Computed values

At the DFT (r2SCAN) level, interstitial Co in a-SiCN:H with 21 at.% H (defect charge 0, ensemble average over cells) (remark: the glass is a bond-switching model; charge or spin leaves the guest in some cells; an electronic state is unsure) shows a QTAIM charge of Co at the transition state of migration of 0.43 e, a transition-state total magnetic moment for migration of 2 μ_B, a nearest-neighbour distance of Co at the migration saddle point of 1.61 Å and a saddle-point strain energy of the amorphous network during migration of 0.17 eV. According to DFT (r2SCAN), Co diffusing interstitially in NbSi2 in No. 180 has a QTAIM charge of Co in the ground-state configuration of -1.83 e, a magnetic moment of Co in the lowest-energy state of 0 μ_B, a relaxation volume in the lowest-energy state of 12.5 Å^3, a nearest cobalt-silicon separation in the lowest-energy state of 2.10 Å and a nearest cobalt-niobium separation in the lowest-energy state of 2.68 Å.